| crystal | symmetry | system | functional | remark | result |
|---|---|---|---|---|---|
| hydroxylated α-Al2O3(0001) slab bearing 15.3 bridging OH per square nanometer of surface | - | band of the O-H stretch of hydrogen-bonded OH bonded to two Al (the lower in wavenumber of 2 such; 2 modes per cell) at the reacting site before the step O-SiMe3* + TiCl4 → O-TiCl3* + SiMe3Cl (earlier: SiMe3(NMe2) binds at O-H and loses NMe2 as HNMe2), cell area 1.4 nm² | r2SCAN+rVV10 | not checked against measurements | infrared intensity (per cell, field normal to the surface) 2.0 km/mol |
| amorphous InGaO_x (In/Ga = 2/1) | - | O atom (bonded to 2 In and 2 Ga; 2.64 Å from the defect) at an O vacancy (charge +2; the missing O was bonded to 3 Ga; nearest metals Ga at 2.2 Å, Ga at 2.5 Å, Ga at 2.6 Å, Ga at 2.8 Å and Ga at 3.1 Å) | r²SCAN | such values missed their lab check; a learned potential made the glass; the structure isn't a minimum in HSE06 | quadrupole coupling C_Q of ¹⁷O 2.88 MHz; field-gradient asymmetry η 0.74 |
| Ag (silver) | Fm-3m | vacancy-mediated Os diffusion, occupying the Ag lattice site, associated with a missing Ag atom | optB86b-vdW on r2SCAN geometries | not checked against measurements | migration barrier (in all three dimensions) 1.58 eV; top of the highest hop in which the guest moves (above the lowest guest-vacancy pair) 1.58 eV; solute-vacancy binding energy (positive if they attract) 0.03 eV |
| O interstitial (O_i) near the interface, o-Hf0.5Zr0.5O2(100) on a-SiO2 | - | 1.6 Å into the orthorhombic Hf0.5Zr0.5O2 from interface 2, bonded to 2 Hf + 1 O + 1 Zr at charge +2, bonded to 1 Hf + 2 Zr at charge -2 | HSE06 | one site in one model; includes a wider rearrangement of the stack; the defect moves or rebonds away from this site; this method missed its lab check; includes rebonding | mass-weighted displacement ΔQ between the charge states (0/-2) 21.9 amu^½ Å |
| amorphous InGaO_x (In/Ga = 3/1) | - | Ga atom (bonded to 4 O; 3.54 Å from the defect) at an O vacancy (charge +2; the missing O was bonded to 2 In and 1 Ga; nearest metals Ga at 2.1 Å, In at 2.5 Å, In at 2.7 Å, In at 3.1 Å and In at 3.2 Å) | r²SCAN | such values missed their lab check; a learned potential made the glass | quadrupole coupling C_Q of ⁷¹Ga 24.3 MHz; field-gradient asymmetry η 0.47 |
| Cu | Fm-3m | cleavage through a sheet of Bi on Cu sites in the (111) plane, 6.03 Bi per nm² or 1 per 3 primitive cells of the plane, neutral cell, cut between atomic planes 2.06 Å apart | PBEsol on rescaled r2SCAN geometries | the same calculation in r2SCAN missed its lab check; the guests by themselves already part the crystal | change in the relaxed work of separation per Bi atom (its segregation energy from the crystal to the new surface, negative if it embrittles) -2.24 eV; relative change in the relaxed work of separation (from the pure crystal's) -66.0 % |
| Al(C2H5)3* dissociation to Al(C2H5)2* and C2H5* on Al–Co-terminated CoAl(110) with an adlayer of 14.3 Al atoms nm⁻² | - | surface cell area 0.91 nm² | r2SCAN+rVV10//rev-vdW-DF2 | the same calculation in rev-vdW-DF2 missed its lab check on clean surfaces' barriers; an adsorbed state may be short-lived; it may split as it lands; the saddle has no imaginary mode on a rigid slab; the slab's lower magnetic state isn't used | activation barrier from the adsorbed reactant 0.02 eV |
| the reactant complex of the gas-phase protolysis NiCl2 + H2O2 → Ni(OOH)Cl + HCl | - | triplet | ωB97X-D3(BJ) | - | H-Cl distance (bond that the reaction forms) 2.25 Å; H-Cl Mayer bond order (bond that the reaction forms) 0.10 |
| β-Si3N4(0001) with 6.0 NH2 and 6.0 NH per nm² | - | etch step (*N)2SiF2 + CHF3(g) → (*N)SiF3 + *N(CHF2) (CHF3 breaking the Si-N back bond; once the site has reacted with 1 HF; the site also has a dative bond to *NH2), 1.50 nm² cell | transition-state theory on RPBE//r2SCAN+rVV10 | r2SCAN+rVV10 missed its lab check on barriers | log10 of the rate of crossing the barrier in s⁻¹ (from the gas at 1 Torr, per free site, 25 °C) -59.2; log10 of the rate of crossing the barrier in s⁻¹ (from the gas at 1 Torr, per free site, 250 °C) -33.4; log10 of the rate of crossing the barrier in s⁻¹ (from the gas at 1 Torr, per free site, 600 °C) -19.5 |
| GaN (gallium nitride) | - | defect pair of Sc at the Ga position and Mn at the Ga position (Sc_Ga–Mn_Ga), charge +2, spin 1, about Cs symmetry, nucleus: Ga with 4 N at 1.92 to 2.06 Å, 3.27 Å from the atom with the most spin, mean of 2 alike | PBEsol on HSE06 geometries | the isotropic part lacks core polarization | isotropic ⁶⁹Ga hyperfine coupling a 27.6 MHz; axial ⁶⁹Ga hyperfine coupling b (A∥ = a + 2b) 1.99 MHz |
| zircon-type hafnium silicate | - | defect pair of Y at the Hf position and F at the O position (Y_Hf–F_O), charge 0, Cs symmetry, local vibrational mode: the only one, mainly a stretch of Si-F, in a phonon gap | r²SCAN | - | share of the mode's kinetic energy (on the defect's F) 0.59; share of the mode's kinetic energy (on a Si 1.65 Å from the defect's F) 0.34; angle of the motion from the c axis (for the defect's F) 61 degrees |
| gas-phase ligand exchange SiH(N(CH3)2)3 + SiH2Cl2 → SiHCl(N(CH3)2)2 + SiH2ClN(CH3)2 | - | - | transition-state theory with Eckart tunneling on PBE0-D3(BJ)//ωB97X-D3(BJ) | not checked against measurements; part of the path wasn't followed, so the barrier may be higher | log10 of the rate constant in cm³ molecule⁻¹ s⁻¹ (100 °C, high-pressure limit) -21.8; log10 of the rate constant in cm³ molecule⁻¹ s⁻¹ (200 °C, high-pressure limit) -20.6; log10 of the rate constant in cm³ molecule⁻¹ s⁻¹ (300 °C, high-pressure limit) -19.8; log10 of the rate constant in cm³ molecule⁻¹ s⁻¹ (400 °C, high-pressure limit) -19.2 |
| amorphous GaZnO_x (Ga/Zn = 5/1) | - | O atom (bonded to 3 Ga at 1.84 to 1.90 Å), quenched structure 5, no defects | HSE06 on r2SCAN geometries | such values missed their lab check; a learned potential made the glass | quadrupole coupling C_Q of ¹⁷O 5.96 MHz |
| bare GaAs(110) | - | etch step (*As)2(*AsBr)GaBr → the surface without it + GaBr(g) (GaBr leaving; once the site has reacted with 1 Br2), 1.35 nm² cell | r2SCAN+rVV10 | a structure isn't fully relaxed; it's only for a move to another site; the saddle may be that of another motion; charges from the smooth valence density | Bader charge of the reacting Ga atom at the transition state 0.70 e |
| pristine p(2×2)-reconstructed Ge(100) with buckled dimers | - | surface Ge atom (bonded to 3 Ge, and to N of the adsorbate; 0.5 Å below the adsorbate-free surface's top heavy atom; one of 2 alike) beside intact adsorbed ZrCp(NMe2)3, surface coverage 0.78 nm⁻² | PBEsol ΔSCF on r2SCAN+rVV10 geometries | its lab check passed, but had no case like this; a 3p hole stands in for the 3d one | core-level Ge 3d5/2 binding energy (from the vacuum level of the adsorbate-free surface, calibrated to one measured line) 34.17 eV; core-level Ge 3d5/2 binding-energy shift (relative to the substrate's own line) 0.34 eV |
| Ti-site V in amorphous Ti38B25N37 | - | mean across local environments, one per site | r²SCAN | a learned potential made the glass | Bader charge of V 1.39 e; Bader volume of V 9.5 Å³; magnetic moment of V 0.8 μB; distance from V to its nearest atom 2.00 Å |
| gas-phase abstraction Co(EtCp)2 + CH3 → Co(cyclo[C(CHCH3)CHCHCHCH])(EtCp) + CH4 | - | - | ωB97X-D3(BJ) | - | Hirshfeld charge on the Co in the first product 0.22 e; C-H distance (new bond in the second product) 1.10 Å; C-H Mayer bond order (new bond in the second product) 1.00; Hirshfeld charge on the C in the second product -0.17 e |
| amorphous GaZnO_x (Ga/Zn = 1/1) | - | O atom (bonded to 1 Ga and 2 Zn; 3.33 Å from the defect) at an O vacancy holding two H (charge 0; as two H on metals; the missing O was bonded to 2 Ga and 1 Zn; nearest metals Ga at 1.8 Å, Ga at 1.9 Å, Zn at 2.4 Å, Zn at 2.6 Å and Ga at 3.4 Å) | HSE06 on r2SCAN geometries | such values missed their lab check; a learned potential made the glass; includes a lasting rearrangement of the glass | quadrupole coupling C_Q of ¹⁷O 5.35 MHz |
| intermediate 2 of the Ge(SiH3)(OH)F-SiH3 + HF2⁻ reaction in water (Ge–Si scission, cluster model of SiGe) | - | 3 further explicit waters, etchant at 1 mol/L, associative path; at this point: with the bond broken and a new group on the center | ωB97M-V/SMD//B3LYP-D4 | - | intrinsic atomic orbital charge on the central Ge 1.41 e; intrinsic atomic orbital charge on the leaving Si -0.27 e |
| rutile tin dioxide | P4_2/mnm | Cd at the Sn position (Cd_Sn), charge 0, spin 1, about D2h symmetry, nucleus: Sn with 6 O at 2.06 Å, 3.72 Å from the atom with the most spin, mean of 4 alike | DD-PBE0 on HSE06 geometries | the isotropic part lacks core polarization | isotropic ¹¹⁹Sn hyperfine coupling a 9.20 MHz; axial ¹¹⁹Sn hyperfine coupling b (A∥ = a + 2b) -0.25 MHz |
| amorphous indium gallium zinc oxide with an atomic ratio of In:Ga:Zn = 1:4:1 | - | Ga atom (bonded to 5 O; to 6 O without the defect; 2.31 Å from the defect) at an O vacancy holding two H (charge 0; as two H on metals; the missing O was bonded to 1 In, 1 Ga and 2 Zn; nearest metals Zn at 1.9 Å, Zn at 2.0 Å, In at 2.2 Å, Ga at 2.3 Å and Ga at 3.6 Å) | r²SCAN | not checked against measurements; a learned potential made the glass; includes a lasting rearrangement of the glass; with the core hole its sign may differ | initial-state Ga 1s binding-energy shift (relative to its element's mean in the defect-free film) 0.54 eV; initial-state Ga 1s binding-energy shift (relative to the same atom without the defect) 0.20 eV |
| Aurivillius-phase strontium bismuth tantalate | Cmc2_1 | interstitial N (N_i), atoms exchanged with reservoirs of the pure elements | r2SCAN with HSE06 band edges | a lower state may be missing; not checked against measurements | formation energy with Fermi level in mid gap 2.67 eV; most stable charge with Fermi level in mid gap 3 e |
| reaction Ti(CH3)Cp2* → Ti(CH3)(Cp)* + (Cp)* on Si/Ti-terminated C54-TiSi2(131) (axes a < b < c) | - | - | harmonic transition-state theory on RPBE//rev-vdW-DF2 | an adsorbate's ring lies on the surface, and has nearly left its metal | log10 of the forward rate constant in s⁻¹ (200 °C) 12.0; log10 of the forward rate constant in s⁻¹ (300 °C) 12.2; log10 of the forward rate constant in s⁻¹ (400 °C) 12.3 |
| near-interface Ge vacancy in Al2O3/Ge(001) | - | 0.6 Å into the Ge from interface 1, the upper (001) face of Ge against Al2O3, at a site bonded to 2 Ge + 2 O | r²SCAN | one site in one model; the defect moves or rebonds away from this site; includes a wider rearrangement of the stack; the carrier is trapped on other atoms nearby; its rebonding leaves an atom further out short of a bond; not converged with the cell's size; the same calculation in HSE06 missed its lab check | effective correlation energy U (charge -2) 0.50 eV |
| monoclinic (P21/c) Hf0.5Zr0.5O2 with Zn on 3.12% of the cation sites and W on 3.12% of the cation sites | - | stress-free, one quasi-random Hf15Zr15ZnWO64 cell | r²SCAN | not checked against measurements | mean optical permittivity 4.77 |
| protonolysis reaction NbClF4(g) + HCl(g) → NbCl2F3(g) + HF(g) | - | - | r2SCAN-D4//ωB97X-D3(BJ) | the same calculation in ωB97M-V missed its lab check on transition metals' reaction enthalpies | reaction enthalpy at 298 K 31.1 kJ/mol |
| gaseous GeMe3(OPh) | - | name: trimethyl(phenoxy)germane | G0W0@ωB97X-D3(BJ)//ωB97X-D3(BJ) | not checked against measurements | binding energy of occupied level 20 (counted from the highest, with levels of like energy grouped) 22.3 eV; binding energy of occupied level 21 (counted from the highest, with levels of like energy grouped) 23.0 eV; binding energy of occupied level 22 (counted from the highest, with levels of like energy grouped) 23.3 eV; binding energy of occupied level 23 (counted from the highest, with levels of like energy grouped) 26.0 eV; binding energy of occupied level 24 (counted from the highest, with levels of like energy grouped) 30.7 eV |
| RP-phase Ba4Ti3O10 | - | (001) film strained biaxially by 0%, polar Fmm2 phase, ideal RP cell axes, a ≤ b | r2SCAN+rVV10 | not checked against measurements; the cell is polar, so this may be a frozen ferroelectric's response | ionic polarization from formal charges 15.7 μC/cm² |
| reaction SiH3SiH2* → SiH3* + SiH2* on Ni-terminated δ-Ni2Si(100) (axes b < a < c) precovered with 13.4 Si per nm² | - | surface cell area 1.05 nm² | harmonic transition-state theory on r2SCAN+rVV10//rev-vdW-DF2 | the same calculation in rev-vdW-DF2 missed its lab check on clean surfaces' barriers; the surface itself rearranges | log10 of the forward rate constant in s⁻¹ (200 °C) -3.9; log10 of the forward rate constant in s⁻¹ (300 °C) -1.0; log10 of the forward rate constant in s⁻¹ (400 °C) 1.0; log10 of the backward rate constant in s⁻¹ (300 °C, per site at unit coverages) -5.3 |
| amorphous InZnO_x (In/Zn = 1/3) | - | Zn atom (bonded to 4 O; 3.70 Å from the defect) at an O vacancy holding one H (charge +1; as H on metal; the missing O was bonded to 1 In and 3 Zn; nearest metals Zn at 2.0 Å, Zn at 2.1 Å, In at 2.4 Å, Zn at 2.8 Å and Zn at 3.4 Å) | r²SCAN | not checked against measurements; a learned potential made the glass; without the cell's charged background, about 0.2 eV higher per unit of positive charge; with the core hole its sign may differ | initial-state Zn 1s binding-energy shift (relative to its element's mean in the defect-free film) 0.09 eV; initial-state Zn 1s binding-energy shift (relative to the same atom without the defect) 0.15 eV |
| Ir at the bcc Mo Σ5 (310)[001] symmetric tilt GB | - | Mo substitutional site, 1.2 Å off the boundary plane, 1 solute/0.78 nm² | r²SCAN | this method missed its lab check | segregation energy from a substitutional site in bulk Mo (negative if bound) -0.85 eV |
| substrate-free Hf0.5Zr0.5O2 film with a thickness of 6 cation layers, cut parallel to the (010) plane of the polar Pca21 crystal | - | pristine surfaces, applied biaxial strain -1.5%, c-axis polarization, Hf and Zr occupying alternate cation planes | r2SCAN on r2SCAN+rVV10 geometries | not checked against measurements; it may have no barrier to the lower form; only metastable | surface energy (mean of both faces, relative to the equally strained crystal) 2.0 J/m²; energy relative to the bulk monoclinic (P21/c) phase without strain 625.4 meV per cation; magnitude of the difference between its faces' vacuum levels 0.00 eV |